Computed values

According to HISS, a WN2(10-11) slab (P6422) (slab thickness = 11.9 Å) has an IP of 5.43 eV.

According to r²SCAN, a neutral Sb vacancy (4-fold site) in HfZr2Pt4Sb4 (I-42m) (33-atom cell) has a calculated energy gap between occupied and unoccupied states of 0.000 eV.

At the PBEsol level, a neutral Mo vacancy (site 4 of 5) in TaMo10 (C2/m) (33-atom cell, Ta-rich) shows a formation energy of 3.39 eV.

According to r²SCAN, Pt2NiCu9 (P-3m1) has an electronic density of states near the Fermi level (within about 0.4 eV) of 0.552 states/eV per atom.